crystal; functional; remark; result
amorphous GeSe (atomic ratio Ge:Se = 9:91); r²SCAN; a learned potential made the glass; ε_s 8.38
amorphous Ta18.7Zr11.5O69.8; r2SCAN+rVV10; a learned potential made the glass; "density 6.925 g/cm3; modulus of elasticity in tension 100 GPa; mean coordination of the cations 5.99; mean nearest-neighbour bond distance 2.037 Å; formation energy -3.24 eV per atom"